With SevenNet-l3i5 (machine-learned potential), we obtain for Al2Ga2GeO8 (C2/m, #12) a B0 of 160 GPa.
Calculations on HfNb2WN4 (Pmm2, #25) with PBEsol yield a B0 of 336 GPa.
Calculations on In3GaSb2As6 (P3m1) with PBEsol yield a B0 of 44 GPa.
With SevenNet-0 (machine-learned potential), we obtain for CuAlSn2O6 (R3, #146) a B0 of 145 GPa.
With LDA, we obtain for AgCuBr6 (R-3, #148) a B0 of 30 GPa.
With HISS, we obtain for Mg2Sc6O (Fm-3m, #225) a B0 of 66 GPa.
Calculations on Cs2ScLuS4 (P-3m1, #164) with PET-MAD-S 1.6+D3(BJ) (machine-learned potential) yield a B0 of 50 GPa.
With r2SCAN+D3(BJ), we obtain for TaZrMoS6 (P3m1) a B0 of 52 GPa.
With PET-OMat-S (machine-learned potential), we obtain for ScRh2Ni (P4/mmm, #123) a B0 of 160 GPa.
With PET-OMat-S (machine-learned potential), we obtain for Hg2Zn5S5Te2 (R3m, #160) a B0 of 52 GPa.
Calculations on LaCu4Zn2 (I4/mmm, #139) with PBEsol yield a B0 of 107 GPa.
With rVV10, we obtain for PbSc2S4 (R-3m, #166) a B0 of 42 GPa.
With PBEsol, we obtain for MgZrIrIn (F-43m, #216) a B0 of 142 GPa.
Calculations on CaLaPt2Zn2 (P-3m1, #164) with PBEsol yield a B0 of 71 GPa.
With LDA, we obtain for NaAgO2 (C2/c) a B0 of 47 GPa.
With PET-OMAD-S (machine-learned potential), we obtain for SrMg5As4 (P-3m1, #164) a B0 of 51 GPa.